DFT results

FeVO3 (R3c) (+3% biaxial strain in the (0001) plane, other dimensions held) was studied in r2SCAN, where its mean nearest-neighbor separation equals 1.995 Å, its smallest first-neighbour distance of iron equals 2.020 Å and its first-shell Fe bond distance (max.) equals 2.211 Å.